{"formula": "α-cristobalite SiO2(101) slab with single (Q3) silanols at a coverage of 4.9 nm⁻²", "case": "Hf atom (in a molecule with no bond to the surface; bonded to 12 C) of intact adsorbed HfCp2Me2, coverage 0.61 per nm²", "xc": "r2SCAN+rVV10", "Hf-C bond length (min) [angstrom]": 2.24, "longest Hf-C bond distance [angstrom]": 2.55, "height along the surface normal, measured from the adsorbate-free slab's topmost heavy atom [angstrom]": 3.0}